Computed values

crystal, system, theory, remark, ¹¹⁵In nuclear quadrupole coupling constant (C_Q) [MHz], asymmetry parameter η of the electric field gradient tensor
underdense amorphous InGaZnO4 of density 5.53 g/cm³, "In atom (neighbours O at 2.07, 2.14, 2.32 and 2.52 Å; H at 1.69 Å; nearest metal Zn at 3.17 Å; 1.69 Å from the defect) at an O vacancy holding two H (charge 0; as two H on metals; the missing O was bonded to 2 In and 2 Zn; nearest metals In at 2.0 Å, Zn at 2.2 Å, In at 2.3 Å, Zn at 2.5 Å and Zn at 3.5 Å)", LAK on r²SCAN geometries, "such values missed their lab check, which had only other elements; a learned potential made the glass", -603, 0.50